Computed values

| compound | case | functional | remark | electron affinity [eV] |
|---|---|---|---|---|
| chromic bromide | two-dimensional structure, +0.5% biaxial strain in its plane | optB86b-vdW | - | 4.85 |
| InSbSeTe2 | two-dimensional structure | PBEsol | doubtful | 4.87 |
| ZrPtS2Se2 | sheet, on the lattice of ZrSnS2Se2 | LDA | doubtful | 5.36 |
| GeBiSbS4 | two-dimensional structure, +1.6% biaxial strain in its plane | LAK | doubtful | 5.94 |
| GeAsSe | two-dimensional structure | PBEsol | - | 3.78 |
| hafnium(IV) selenide | two-dimensional structure, +0.8% biaxial strain in its plane | LDA | - | 5.22 |
| ordered In0.5Ga0.5S0.5Se0.5 | two-dimensional structure, +1.2% uniaxial strain in its plane, at right angles to a shortest lattice vector | PBEsol+D3(BJ) | doubtful | 4.72 |
| ScBiSb2Te6 | sheet, +0.5% biaxial strain in its plane | PBE | doubtful | 3.98 |
| ordered TiS1.5Se0.5 | two-dimensional structure | r2SCAN | - | 5.68 |
| lead dichloride | two-dimensional structure | PBEsol | - | 4.30 |
| GeSb2SeTe3 | sheet, +2.4% uniaxial strain in its plane, at right angles to a shortest lattice vector | PBEsol | doubtful | 5.22 |
| WS2 | sheet, +1.5% biaxial strain in its plane | HSE06 | - | 3.85 |
| Bi3SbTe6 | two-dimensional structure, +2.4% uniaxial strain along a shortest lattice vector, other dimensions held | PBE | - | 4.65 |
| WMoS4 | sheet, -0.75% biaxial strain in its plane | PBE | - | 4.04 |
| Zr2Se3S | sheet | PW91 | - | 5.27 |
| ordered Sb2Se2.5S0.5 | two-dimensional structure, +1.6% uniaxial strain in its plane, at right angles to a shortest lattice vector, other dimensions held | r2SCAN | - | 4.60 |